Simulation summary

Within PBEsol ΔSCF on r2SCAN+rVV10 geometries, a surface Co atom (bonded to 9 Co, and to W of the adsorbate; level with the adsorbate-free surface's top heavy atom) beside the adsorbed product of the step WF5* → WF4* + F* (earlier: WF6 dissociates at its bond to F) on bare Co(0001) (coverage 1.19 per nm²) (remark: its lab check passed, but had no case like this; the product may have lower forms; about the mean of a spin-split line) is found to have a ΔBE(Co 2p3/2) vs. the substrate peak of 0.40 eV.